[r2SCAN+rVV10] CoCaSb2 [P4/nmm], P = 6 GPa: cell volume per atom = 21.0 A^3/atom
[HSE06 hybrid DFT] ordered Na0.5Li0.5VS2 [P-3m1]: cell volume per atom = 15.0 A^3/atom
[DFT (PBEsol)] ordered HgSe0.75Te0.25 [R3m], biaxially strained by -2% in the (0001) plane: cell volume per atom = 29.7 A^3/atom
[GAM] ordered In0.25Al0.75P0.5As0.5 [R3m]: cell volume per atom = 23.6 A^3/atom